Simulation summary

crystal, case, method, remark, result
amorphous organosilicate dielectric (SiCOH) containing one -CH3 group per silicon atom (simulated as Si₂₂C₂₂O₃₃H₆₆), "one CO2 molecule, in the limiting constriction of one cell, whose centre lies 1.48 Å from the nearest atom of the undistorted network, shortest contact 2.48 Å for O···H", rev-vdW-DF2 on r2SCAN+rVV10 geometries, not checked against measurements; the glass is a bond-switching model, "barrier to permeation (highest point of the easiest path through the glass, relative to the free gas) 0.18 eV; barrier to diffusion (highest point of the easiest path through the glass, relative to the lowest site) 0.49 eV"
hydrogenated amorphous carbon (a-C:H) with 36% H (modelled as C96H54), "one Ne atom, at one cell's bottleneck, in a ring of 21 C atoms, centred 1.44 Å from the nearest atom of the undisturbed glass, closest contact Ne to H 1.91 Å", PBE0-D3(BJ) on r2SCAN+rVV10 geometries, not checked against measurements; the glass is a bond-switching model, "barrier to permeation (highest point of the easiest path through the glass, relative to the free gas) 0.75 eV; barrier to diffusion (highest point of the easiest path through the glass, relative to the lowest site) 0.84 eV"
Si₃₆F₈O₆₈ model of FSG (SiOF) containing 7 atom % F, "one NH3 molecule, in the limiting constriction of one cell, whose centre lies 2.37 Å from the nearest atom of the undistorted network, shortest contact 1.89 Å for H···F", rev-vdW-DF2 on r2SCAN+rVV10 geometries, not checked against measurements; the glass is a bond-switching model, "barrier to permeation (highest point of the easiest path through the glass, relative to the free gas) 0.09 eV; barrier to diffusion (highest point of the easiest path through the glass, relative to the lowest site) 0.69 eV"
densified amorphous SiO2, "one CO2 molecule, at one cell's bottleneck, in a ring of 8 Si and 8 O atoms, centred 2.11 Å from the nearest atom of the undisturbed glass, closest contact C to O 2.43 Å", PBE0-D3(BJ) on r2SCAN+rVV10 geometries, not checked against measurements; the glass is a bond-switching model; a lower path may be missing, "barrier to permeation (highest point of the easiest path through the glass, relative to the free gas) 2.48 eV; barrier to diffusion (highest point of the easiest path through the glass, relative to the lowest site) 2.56 eV"
"hydrogenated amorphous silicon carbide (a-SiC:H, 42 at.% H, Si₄₀C₄₄H₆₀ cell)", "one CO2 molecule, in the limiting constriction of one cell, whose centre lies 1.55 Å from the nearest atom of the undistorted network, shortest contact 1.92 Å for O···H", PBE0-D3(BJ) on r2SCAN+rVV10 geometries, "not checked against measurements; the glass is a bond-switching model; for the intact gas, which may also react with the glass", "barrier to permeation (highest point of the easiest path through the glass, relative to the free gas) 2.02 eV; barrier to diffusion (highest point of the easiest path through the glass, relative to the lowest site) 1.54 eV"
BPSG with an atomic ratio B:P:Si = 3:2:14 (modeled as Si₂₈B₆P₄O₇₅), "one CO molecule, one cell's bottleneck, ring composition 7 Si, 1 B, 2 P, 10 O, center 2.2 Å from the nearest unperturbed host atom, shortest guest–host distance 2.55 Å (C–O)", PBE0-D3(BJ) on r2SCAN+rVV10 geometries, not checked against measurements; the glass is a bond-switching model, "barrier to permeation (highest point of the easiest path through the glass, relative to the free gas) 1.36 eV; barrier to diffusion (highest point of the easiest path through the glass, relative to the lowest site) 1.63 eV"
"H-containing amorphous SiBCN (8 at.% H, simulated as Si₂₈B₂₄N₅₄C₈H₁₀)", one H2 molecule, r2SCAN on r2SCAN+rVV10 geometries, "not checked against measurements; the glass is a bond-switching model; for the intact gas, which may also react with the glass", "barrier to permeation (highest point of the easiest path through the glass, relative to the free gas, median over 5 cells) 0.46 eV; barrier to diffusion (highest point of the easiest path through the glass, relative to the lowest site, median over 5 cells) 0.52 eV"
OSG network (SiCOH) of composition Si₃₂C₁₆O₄₈H₃₂ whose bridging units are 25% CH₂, one H2 molecule, PBE0-D3(BJ) on r2SCAN+rVV10 geometries, "not checked against measurements; the glass is a bond-switching model; in some cells the top is approximate, as no saddle converged", "barrier to permeation (highest point of the easiest path through the glass, relative to the free gas, median over 5 cells) 0.21 eV; barrier to diffusion (highest point of the easiest path through the glass, relative to the lowest site, median over 5 cells) 0.36 eV"
sp²-bonded amorphous BN, "one Kr atom, at the bottleneck of one cell, in a ring of 7 B and 7 N atoms, centered 1.55 Å from the nearest atom of the unperturbed glass, shortest contact Kr–B 2.43 Å", PBE0-D3(BJ) on r2SCAN+rVV10 geometries, not checked against measurements; the glass is a bond-switching model; bonds of the glass change, "barrier to permeation (highest point of the easiest path through the glass, relative to the free gas) 4.63 eV; barrier to diffusion (highest point of the easiest path through the glass, relative to the lowest site) 4.83 eV"
"H-containing amorphous SiOCN (11 at.% H, simulated as Si₄₀O₄₀N₁₈C₁₀H₁₄)", "one CH4 molecule, at one cell's bottleneck, in a ring of 9 Si, 2 C, 4 N and 3 O atoms, centred 1.66 Å from the nearest atom of the undisturbed glass, closest contact H to H 1.79 Å", r2SCAN on r2SCAN+rVV10 geometries, not checked against measurements; the glass is a bond-switching model, "barrier to permeation (highest point of the easiest path through the glass, relative to the free gas) 1.81 eV; barrier to diffusion (highest point of the easiest path through the glass, relative to the lowest site) 1.91 eV"
a-Si:H with 10 at.% H (H₁₂Si₁₀₈ model), one Ar atom, rev-vdW-DF2 on r2SCAN+rVV10 geometries, not checked against measurements; a learned potential made the glass, "barrier to permeation (highest point of the easiest path through the glass, relative to the free gas, median over 5 cells) 3.82 eV; barrier to diffusion (highest point of the easiest path through the glass, relative to the lowest site, median over 5 cells) 4.04 eV"
Si₂₇C₁₈O₄₅H₅₄ supercell representing low-k OSG (SiCOH) with 2 terminal methyls per 3 Si, "one H2 molecule, diffusion bottleneck of a single cell, in an Si11O11 ring, centered 1.8 Å from the closest atom of the guest-free glass, closest contact d(H–O) = 2.29 Å", PBE0-D3(BJ) on r2SCAN+rVV10 geometries, "not checked against measurements; the glass is a bond-switching model; the top is approximate, as no saddle converged", "barrier to permeation (highest point of the easiest path through the glass, relative to the free gas) 0.26 eV; barrier to diffusion (highest point of the easiest path through the glass, relative to the lowest site) 0.39 eV"
"amorphous SiO₂ (OH/Si = 1/6, modeled as Si₃₆O₇₅H₆)", one CO molecule, rev-vdW-DF2 on r2SCAN+rVV10 geometries, "not checked against measurements; the glass is a bond-switching model; in some cells one of the path's saddles is unconfirmed, so the barrier may be too low, or what the saddle joins is unconfirmed, or the top is approximate, as no saddle converged", "barrier to permeation (highest point of the easiest path through the glass, relative to the free gas, median over 5 cells) 0.63 eV; barrier to diffusion (highest point of the easiest path through the glass, relative to the lowest site, median over 5 cells) 0.89 eV"
amorphous Al2SiO5, "one He atom, at one cell's bottleneck, in a ring of 3 Al, 3 Si and 6 O atoms, centred 1.84 Å from the nearest atom of the undisturbed glass, closest contact He to O 2.15 Å", r2SCAN on r2SCAN+rVV10 geometries, not checked against measurements; a learned potential made the glass, "barrier to permeation (highest point of the easiest path through the glass, relative to the free gas) 0.89 eV; barrier to diffusion (highest point of the easiest path through the glass, relative to the lowest site) 0.89 eV"
a-HfO₂, "one N2 molecule, diffusion bottleneck of a single cell, in an Hf5O5 ring, centered 1.69 Å from the closest atom of the guest-free glass, closest contact d(N–O) = 2.11 Å", rev-vdW-DF2 on r2SCAN+rVV10 geometries, "not checked against measurements; a learned potential made the glass; bonds of the glass change; for the intact gas, which may also react with the glass; a lower path may be missing", "barrier to permeation (highest point of the easiest path through the glass, relative to the free gas) 4.69 eV; barrier to diffusion (highest point of the easiest path through the glass, relative to the lowest site) 2.54 eV"
amorphous hydrogenated silicon carbonitride (a-SiCN:H) containing 21 at.% hydrogen (Si₄₆N₃₂C₂₆H₂₈ model), "one He atom, one cell's bottleneck, ring composition 9 Si, 4 C, 5 N, center 1.49 Å from the nearest unperturbed host atom, shortest guest–host distance 1.72 Å (He–H)", r2SCAN on r2SCAN+rVV10 geometries, not checked against measurements; the glass is a bond-switching model, "barrier to permeation (highest point of the easiest path through the glass, relative to the free gas) 0.67 eV; barrier to diffusion (highest point of the easiest path through the glass, relative to the lowest site) 0.64 eV"